PtNi2 in C2/m, (010) surface, 3.7 Å film
functional: DFT-HSE06
remark: doubtful
electron work function: 4.96 eV

Rh5Ni in P4/mmm, (110) surface, 7.5 Å film
functional: DFT-r2SCAN
surface energy γ: 2.67 J/m²